Simulation summary

At the HSE06 hybrid DFT level, interstitial H in amorphous InGaZnO4 (cooled at 270 K/ps) (168-atom sample no. 1) (remark: a learned potential made the glass; the activation energy is too high, to judge by measurements) shows a long-range migration barrier from the lowest-energy site, charge state +1 of 1.45 eV.